Calculated properties

formula  symmetry  case  method  result
SrAs2O6  P6_3/mcm  n-type carriers  r²SCAN + spin-orbit coupling  absolute Seebeck coefficient S(T = 900 K) at doping level N = 1e+18 cm⁻³ -548 μV K⁻¹; absolute Seebeck coefficient S(T = 900 K) at doping level N = 1e+19 cm⁻³ -351 μV K⁻¹; absolute Seebeck coefficient S(T = 900 K) at doping level N = 1e+20 cm⁻³ -169 μV K⁻¹
BaGa2O4  P6_322  n-type carriers  r²SCAN + spin-orbit coupling  absolute Seebeck coefficient S(T = 900 K) at doping level N = 1e+18 cm⁻³ -516 μV K⁻¹; absolute Seebeck coefficient S(T = 900 K) at doping level N = 1e+19 cm⁻³ -320 μV K⁻¹; absolute Seebeck coefficient S(T = 900 K) at doping level N = 1e+20 cm⁻³ -143 μV K⁻¹
Ba3MgTa2O9  P-3m1  electrons  r²SCAN + spin-orbit coupling  absolute Seebeck coefficient S(T = 900 K) at doping level N = 1e+18 cm⁻³ -714 μV K⁻¹; absolute Seebeck coefficient S(T = 900 K) at doping level N = 1e+19 cm⁻³ -516 μV K⁻¹; absolute Seebeck coefficient S(T = 900 K) at doping level N = 1e+20 cm⁻³ -326 μV K⁻¹; absolute Seebeck coefficient S(T = 900 K) at doping level N = 1e+21 cm⁻³ -164 μV K⁻¹
CoAsS  P2_13  n-type carriers  HSE06 + spin-orbit coupling  absolute Seebeck coefficient S(T = 900 K) at doping level N = 1e+18 cm⁻³ -814 μV K⁻¹; absolute Seebeck coefficient S(T = 900 K) at doping level N = 1e+19 cm⁻³ -616 μV K⁻¹; absolute Seebeck coefficient S(T = 900 K) at doping level N = 1e+20 cm⁻³ -418 μV K⁻¹; absolute Seebeck coefficient S(T = 900 K) at doping level N = 1e+21 cm⁻³ -226 μV K⁻¹